DFT-PBEsol run on V2Mn3Al (P4/mmm), Ti_Mn center (next to 6 Mn and 8 V), 1 out of 12 finished: density of states within about 0.4 eV of the Fermi energy = 0.893 states/eV per atom, spin polarisation in the vicinity of the Fermi level = -26.25 %, total magnetic moment per cell = 3.68 μ_B, maximum local spin moment = 0.854 μ_B
HSE12s run on HfFe4Pd (F-43m), Pd_Hf[0] center, supercell size: 24 atoms (remark: doubtful: the run may have ended in a false, metastable or unconverged electronic or spin state) finished: density of states within about 0.4 eV of the Fermi energy = 0.522 states/eV per atom, spin polarisation in the vicinity of the Fermi level = -43.07 %, total magnetic moment per cell = 45.29 μ_B, maximum local spin moment = 3.239 μ_B